First-principles data

LDA run on δ-AuSn, Re substituting for Sn, 1 in 16 finished: density of states within about 0.4 eV of the Fermi energy = 0.447 states/eV per atom, degree of spin polarisation around EF = -4.24 %, highest spin magnetic moment among all atomic sites = 1.667 Bohr magnetons
r²SCAN+SOC run on orthorhombic Sr5Pd2In (Fmmm) finished: density of states within about 0.4 eV of the Fermi energy = 0.507 states/eV per atom
HSE06 run on ZrPd5Ag2 (I4/mmm), neutral H interstitial, 32-atom cell finished: density of states within about 0.4 eV of the Fermi energy = 0.281 states/eV per atom
r²SCAN+rVV10 run on ZrFe5Ga7 (C2), neutral Ga vacancy (next to 4 Fe and 6 Ga), 26-atom cell finished: density of states within about 0.4 eV of the Fermi energy = 0.498 states/eV per atom, degree of spin polarisation around EF = -20.22 %, total magnetization of the cell = 23.25 Bohr magnetons, highest spin magnetic moment among all atomic sites = 2.713 Bohr magnetons
HSE12s run on LaNi4B (P6/mmm), Ga substituting for B, 1 in 6 finished: density of states within about 0.4 eV of the Fermi energy = 0.343 states/eV per atom
HSE06 run on orthorhombic Pd3S (Cmcm) finished: density of states within about 0.4 eV of the Fermi energy = 0.289 states/eV per atom
r²SCAN run on tetragonal Zr5Ti2N7 (I4/mmm), Ta atom occupying a Zr lattice site (Ta_Zr) (site 2 of 3), 4% Ta finished: density of states within about 0.4 eV of the Fermi energy = 0.390 states/eV per atom
BEEF-vdW run on tetragonal Sr2NbO4 (I4/mmm), Zr atom occupying a Nb lattice site (Zr_Nb), 1 in 5 finished: density of states within about 0.4 eV of the Fermi energy = 0.310 states/eV per atom
r²SCAN run on monoclinic Ca3Cu4Si2 (C2/m), neutral Si on the Cu site (Si_Cu) (next to 2 Cu and 1 Si), 27-atom cell finished: density of states within about 0.4 eV of the Fermi energy = 0.396 states/eV per atom
rSCAN run on RuN2 (Pnnm) finished: density of states within about 0.4 eV of the Fermi energy = 0.450 states/eV per atom
OFR2 run on rhombohedral Rh3Sn4 (R-3m), Ag atom occupying a Rh lattice site (Ag_Rh) (next to 2 Rh and 6 Sn), 1 in 12 finished: density of states within about 0.4 eV of the Fermi energy = 0.421 states/eV per atom
r²SCAN run on TiCu2Al (P63/mmc) finished: density of states within about 0.4 eV of the Fermi energy = 0.430 states/eV per atom
HSE06 run on monoclinic Sc6P2As3Sb (C2/m), Sn atom occupying a P lattice site (Sn_P), 1 in 6 finished: density of states within about 0.4 eV of the Fermi energy = 0.157 states/eV per atom
r²SCAN run on orthorhombic ordered Zr0.5Ti0.5MoSi2 (Pmm2) finished: density of states within about 0.4 eV of the Fermi energy = 0.617 states/eV per atom
r²SCAN run on tetragonal Hf2Ir2CoNiAl2 (P-4m2) finished: density of states within about 0.4 eV of the Fermi energy = 0.417 states/eV per atom, degree of spin polarisation around EF = 31.28 %, highest spin magnetic moment among all atomic sites = 1.434 Bohr magnetons
mBEEF run on tetragonal CaYPd6 (P4/mmm), Sr atom occupying a Ca lattice site (Sr_Ca), 1 in 4 finished: density of states within about 0.4 eV of the Fermi energy = 0.708 states/eV per atom